crystal & space group & functional & ε$_2$^inter(3 eV) & ε$_2$^inter(5 eV) \\
\hline
Y$_3$Ru$_2$Al$_9$ & Immm, No. 71 & r2SCAN meta-GGA & 14 & 10 \\